## Ta2CrCo (P4/mmm, No. 123)
HSE06 results
lowest optical phonon at the zone centre (negative if imaginary): 97.71 cm⁻¹

## ordered Mg2SI1.5Br0.5 (Cm, No. 8)
rVV10 results
lowest optical phonon at the zone centre (negative if imaginary): 47.72 cm⁻¹

## NbCu2Al (Fm-3m, No. 225)
PET-OMat-S (machine-learned potential) results
lowest optical phonon at the zone centre (negative if imaginary): 152.1 cm⁻¹

## Ag4InSn2Sb (I4/mmm, No. 139)
PBEsol results
lowest optical phonon at the zone centre (negative if imaginary): -42.68 cm⁻¹